Simulation summary

V_O near the SiO$_{2}$/Si$_{0.75}$Ge$_{0.25}$(001) interface, Si$_{0.75}$Ge$_{0.25}$ strained to Si, a-SiO$_{2}$ side, 2.7 Å from interface 1, site with 2 Si nearest neighbors | r²SCAN (remark: one site in one model; one charge is only metastable; the same calculation in HSE06 missed its lab check) | (+1/0) charge transition level above the VBM of Si$_{0.75}$Ge$_{0.25}$: -3.00 eV
a Ge vacancy near the interface of pseudomorphic Si0.75Ge0.25 on Si(001), 0.7 Å into the Si0.75Ge0.25 from interface 1, at a site bonded to 4 Si | r²SCAN (remark: one site in one model; one charge is only metastable; the defect moves or rebonds away from this site; a nearby site is lower; a lower state of another sort isn't counted; the same calculation in HSE06 missed its lab check) | (0/-1) charge transition level above the VBM of Si$_{0.75}$Ge$_{0.25}$: -0.05 eV
Si vacancy near the interface of HfO2/SiO2 on Si0.75Ge0.25(001) strained to Si, 1.7 Å into the Si0.75Ge0.25 from interface 1, the upper (001) face of Si0.75Ge0.25 against SiO2, at a site bonded to 1 Ge + 3 Si | HSE06 (remark: one site in one model; one charge is only metastable; a nearby site is lower; a lower state of another sort isn't counted; includes a wider rearrangement of the stack; not converged with the cell's size; an unsure charge correction; this method missed its lab check) | (-2/-4) charge transition level above the VBM of Si$_{0.75}$Ge$_{0.25}$: -0.46 eV | conduction band minimum of Si$_{0.75}$Ge$_{0.25}$ minus the (-2/-4) charge transition level: 1.37 eV | ε(-2/-4) − E$_{VBM}$, a-SiO$_{2}$: 3.76 eV | thermodynamic transition level (-2/-4), energy below the conduction band minimum of amorphous SiO$_{2}$: 3.71 eV | ε(-2/-4) − E$_{VBM}$, a-HfO$_{2}$: 3.00 eV | thermodynamic transition level (-2/-4), energy below the conduction band minimum of amorphous HfO$_{2}$: 2.55 eV